First-principles data

compound; symmetry; case; method; remark; electron affinity [eV]
IrPS3Se; No. 12; 2D form, thickness 1 layer; TASK; -; 3.90
(11-20) CaAl2Si2-type Mg2BaAs2 surface; No. 164; 13.4 Å slab; BLYP; -; 2.46
(010) ordered ZnS0.4Se0.2Te0.4 surface; No. 8; 6.0 Å slab; r2SCAN; -; 3.50
ZnSnSSe; No. 160; 2D form, thickness 1 layer; rev-vdW-DF2; doubtful; 4.10
(001) TiCu2Li2S4 surface; No. 121; 16.8 Å slab; HISS; -; 1.71
ordered WS1.5Te0.5; No. 12; 2D form, number of layers: 3; LDA; doubtful; 4.59
Ba2AgSbO6; I4/m; (100) surface, 5.6 Å film; vdW-DF-cx; -; 4.93
(11-20) Al2InPSb2 surface; No. 156; 8.5 Å slab; MS-B86bl; -; 3.90
GaTaO4; Pnc2; (110) surface, 8.5 Å film; HISS; -; 4.32
(100) CsAsF4 surface; No. 5; 15.2 Å slab; PBEsol; -; 2.21
(100) SnCa2S4 surface; No. 55; 17.6 Å slab; r2SCAN+D3(BJ); -; 4.87
(110) SnCaO3 surface; No. 63; 6.0 Å slab; LDA; -; 3.73